DFT results

r2SCAN+rVV10 gives Ru on Ta(110)-supported pseudomorphic bilayer W (one adatom) (remark: the added element's arrangement is assumed) a nearest W neighbor distance at the minimum-energy binding site of 2.41 Å, an adatom height at the lowest-energy site, relative to the outermost atom of the clean surface of 1.72 Å, a QTAIM (Bader) charge at the minimum-energy site of -0.69 e and an absolute Hirshfeld spin moment of the adatom at its most stable site of 0.00 μB. r2SCAN ΔSCF on r2SCAN+rVV10 geometries gives an N atom (bonded to 2 C and Si, and to Hf of the surface) of intact adsorbed SiMe3(NMe2) on F-terminated m-HfO2(-111) (18.3 F nm⁻²) (adsorbed at a surface density of 0.76 × 10¹⁴ per cm²) (remark: not checked against measurements; the surface is metastable, as it has a lower form; a bond of the surface opens) a N 1s binding energy shift vs. N bound to 2 C and Si in gas-phase DMATMS of 2.89 eV, a N 1s BE shift (initial-state only, vs. N bound to 2 C and Si in TMSDMA gas) of 4.15 eV and a final-state contribution to the N 1s core-level shift relative to N bonded to 2 C and Si in gas-phase SiMe3(NMe2) of -1.26 eV. r2SCAN+rVV10 gives wurtzite-structure Al0.67Sc0.33N containing 8.33 at.% magnesium and 8.33 at.% hafnium relative to total cations (stress-free, Al24Sc16Hf4Mg4N48 SQS supercell, one configuration) a density of 4.116 g/cm3, an effective polar phonon frequency for E ⊥ c of 595 cm⁻¹ and an effective polar phonon frequency along c of 429 cm⁻¹. ωB97M-V//r2SCAN+rVV10 gives the reaction Zr* + 4 F* + 4 HCOOH(g) → Zr vacancy + Zr(HCOO)4(g) + 4 HF(g) at a top Zr atom (originally bonded to 6 F) on β-ZrF4(100) (1.54 nm² cell) (remark: r2SCAN+rVV10 missed its lab check on which materials etch) a net reaction energy per atom removed of 4.18 eV.